Simulation summary

compound	space group	theory	remark	relative energy vs. the I41/a polymorph [meV/atom]
BaWO₄	#63	HSE06	doubtful: it includes the strain energy of another functional's geometry	121.2
HfZrO₄	#14	LDA	doubtful: it includes the strain energy of another functional's geometry	60.67
HgWO₄	#15	HSE06	doubtful: two programs disagree under PBEsol	-39.56